With SOGGA, we obtain for the (0001) face of Ba2NiF6 in P-3m1 (9.0 Å slab) an ionization potential (IP) of 3.89 eV.